Computed values

We ran LDA on SnPbSe2 (space group P4/mmm) and found that its calculated E_gap is 0.00 eV.
When CrNi3 (space group P6_3/mmc, no. 194) is calculated with PBEsol+DMFT (remark: not the ground state), the calculated E_gap is 0.00 eV.
When Ti2FeCo2 (space group Immm, no. 71) (uniaxially strained by -2% along [001]) is calculated with PBEsol, the net magnetic moment μ is 0.24 μ_B/atom.
When inverse perovskite Ca3SnO ((110) in-plane biaxial strain of -0.75%) is calculated with r²SCAN+rVV10 (remark: doubtful: the gap is so narrow that the bands may be crossed or inverted), the calculated E_gap is 0.05 eV.
When MnFe3N4 (space group Pc) is calculated with MACE-MPA-0 (machine-learned potential), the bulk elastic modulus is 81 GPa.
When CaIr2Ga2 (space group P4/mbm, no. 127) is calculated with SCAN, the electronic density of states near the Fermi level (within about 0.2 eV) is 0.263 states/eV per atom.
When ordered K0.5Li0.5Sn2I5 (space group I422, no. 97) is calculated with MACE-MPA-0 (machine-learned potential), the cell volume per atom is 39.9 Å³/atom.
When ordered Li2Sn0.5Si0.5S3 (space group Cm, no. 8) is calculated with PET-OMat-S (machine-learned potential), the cell volume per atom is 21.1 Å³/atom.
When Si2HCl5 (space group P21/c) (+1.2% uniaxial strain along [001]) is calculated with HSE06+D3, the calculated E_gap is 6.14 eV.
We ran PET-OMat-S (machine-learned potential) on CuHfNS (space group R-3m) and found that its formation energy is -1.13 eV/atom.
When Cs3MnCl5 (space group I4/mcm, no. 140) is calculated with r²SCAN+rVV10, the net magnetic moment μ is 0.56 μ_B/atom.
We ran PBEsol+SOC on VFe (space group P4/mmm, no. 123) and found that its electronic density of states near the Fermi level (within about 0.2 eV) is 1.066 states/eV per atom, its maximum spin magnetic moment on a single atom is 1.726 μ_B and its maximum absolute local orbital moment is 0.057 μ_B. Experimentally, VFe (Pm-3m) has an ordered moment of 0.9 μB (for Fe, ordered alloy, sublattice average, slight atomic disorder, neutron diffraction).